First-principles data

| Formula | Case | Functional | Remark | EB(Ru 3d5/2) (EF = 0, calibrated to one experimental line) [eV] | Ru 3d5/2 binding energy shift relative to the substrate peak [eV] |
|---|---|---|---|---|---|
| clean Ru(0001) surface | surface Ru atom (bonded to 9 Ru, and to Cl of the adsorbate; level with the adsorbate-free surface's top heavy atom; one of 9 alike) beside the adsorbed product of the step MoCl5 → MoCl4* + Cl*, coverage 0.99 per nm² | PBEsol ΔSCF on r²SCAN+rVV10 geometries | its lab check passed, but had no case like this; the product may have lower forms | 279.76 | -0.23 |